DFT results

Calculations on Sr2RhAuC (P4/mmm) with r2SCAN meta-GGA yield a shortest Rh–C bond length of 1.92 Å, a shortest Sr–C bond length of 2.74 Å and a shortest Sr–Au bond length of 3.34 Å. Calculations on Na$_2$H$_6$TeO$_{10}$S (#9) with r2SCAN meta-GGA yield a shortest H–O bond length of 0.98 Å, a shortest S–O bond length of 1.47 Å, a shortest Te–O bond length of 1.90 Å and a shortest Na–O bond length of 2.30 Å. With r2SCAN+rVV10, we obtain for Ag$_2$TlRbCl$_6$ (#146) a shortest Tl–Cl bond length of 2.63 Å, a shortest Ag–Cl bond length of 2.68 Å and a shortest Rb–Cl bond length of 3.14 Å. With r2SCAN+rVV10, we obtain for C6H16AuBF4N4 (C2/c) a shortest N–H bond length of 1.01 Å, a shortest H–C bond length of 1.09 Å, a shortest N–C bond length of 1.33 Å, a shortest B–F bond length of 1.40 Å and a shortest Au–C bond length of 2.04 Å. Calculations on Ga$_2$Au$_3$Pd$_2$ (#12) with r2SCAN meta-GGA yield a shortest Pd–Ga bond length of 2.57 Å and a shortest Au–Ga bond length of 2.63 Å. Calculations on Rh$_2$NbHf$_3$ (#123) with r2SCAN meta-GGA yield a shortest Hf–Rh bond length of 2.79 Å and a shortest Hf–Nb bond length of 2.93 Å. With r2SCAN+U, we obtain for UPb$_2$KBr$_8$ (#10) a shortest U–Br bond length of 2.92 Å, a shortest Pb–Br bond length of 2.95 Å and a shortest K–Br bond length of 3.22 Å. Calculations on NpAg$_2$SrCl$_8$ (#2) with r2SCAN+rVV10 yield a shortest Ag–Cl bond length of 2.48 Å, a shortest Np–Cl bond length of 2.58 Å and a shortest Sr–Cl bond length of 2.84 Å. Calculations on V$_2$K$_3$Cl$_7$ (#139) with r2SCAN+U+rVV10 yield a shortest V–Cl bond length of 2.46 Å and a shortest K–Cl bond length of 3.06 Å. Calculations on YScZn (Pnma) with r2SCAN meta-GGA yield a shortest Sc–Zn bond length of 2.86 Å and a shortest Y–Zn bond length of 2.89 Å. Calculations on Ni$_4$MgP$_2$ (#136) with r2SCAN meta-GGA yield a shortest Ni–P bond length of 2.21 Å and a shortest Mg–P bond length of 2.65 Å. With r2SCAN meta-GGA, we obtain for Ca$_5$Ba (#8) a distance between nearest calcium atoms of 3.86 Å and a shortest Ba–Ca bond length of 4.01 Å. With r2SCAN meta-GGA, we obtain for Sc2Mg2Ag2CdTl (P-4m2) a shortest Mg–Ag bond length of 2.94 Å, a shortest Mg–Cd bond length of 2.94 Å, a shortest Sc–Ag bond length of 2.97 Å and a shortest Sc–Tl bond length of 2.97 Å. Calculations on C11H13ClN2O2 (P21) with r2SCAN+rVV10 yield a shortest H–O bond length of 1.00 Å, a shortest H–N bond length of 1.01 Å, a shortest C–H bond length of 1.08 Å, a shortest C–O bond length of 1.21 Å, a shortest C–N bond length of 1.37 Å and a distance between nearest carbon atoms of 1.38 Å. Calculations on PdMgP (#11) with r2SCAN meta-GGA yield a shortest Pd–P bond length of 2.41 Å and a shortest Mg–P bond length of 2.59 Å. Calculations on NpPbBa$_2$O$_6$ (#12) with r2SCAN+U yield a shortest Np–O bond length of 2.07 Å, a shortest Pb–O bond length of 2.47 Å and a shortest Ba–O bond length of 2.66 Å. With r2SCAN meta-GGA, we obtain for Ru$_3$Nb (#139) a shortest Nb–Ru bond length of 2.73 Å and a distance between nearest ruthenium atoms of 2.73 Å. Calculations on Ga$_4$Ir$_5$Ru (#123) with r2SCAN meta-GGA yield a shortest Ir–Ga bond length of 2.62 Å and a shortest Ru–Ir bond length of 2.70 Å. With r2SCAN+rVV10, we obtain for C11H6Cl2FN (P-1) a shortest C–H bond length of 1.08 Å, a shortest C–N bond length of 1.31 Å, a shortest C–F bond length of 1.35 Å, a distance between nearest carbon atoms of 1.38 Å and a shortest C–Cl bond length of 1.73 Å. With r2SCAN+rVV10, we obtain for ordered HgTe$_{0.5}$S$_{0.5}$ (#160) a shortest Hg–S bond length of 2.53 Å and a shortest Hg–Te bond length of 2.78 Å. With r2SCAN meta-GGA, we obtain for InPd$_2$Ba$_3$ (#14) a shortest Pd–In bond length of 2.72 Å and a shortest Ba–Pd bond length of 3.07 Å. Calculations on Na2CuPt2O6 (C2/m) with r2SCAN+U yield a shortest Cu–O bond length of 1.96 Å, a shortest Pt–O bond length of 2.01 Å and a shortest Na–O bond length of 2.36 Å. With r2SCAN meta-GGA, we obtain for Cu$_2$HoGdO$_2$Se$_2$ (#99) a shortest Ho–O bond length of 2.22 Å, a shortest Gd–O bond length of 2.27 Å and a shortest Cu–Se bond length of 2.50 Å. Calculations on AgNiLaSi$_2$ (#129) with r2SCAN meta-GGA yield a shortest Ni–Si bond length of 2.33 Å, a shortest Ag–Si bond length of 2.64 Å and a shortest La–Si bond length of 3.16 Å.